First-principles data

An In atom (bonded to 7 O at 2.14 to 2.36 Å) in amorphous InGaZnO4 cooled from the melt at 270 K/ps (pristine, quenched model 4) was studied in LAK on r2SCAN geometries (remark: such values missed their lab check, which had only other elements; a learned potential made the glass; the sign means little, as η is near 1), where its QCC C_Q for In-115 equals 104 MHz.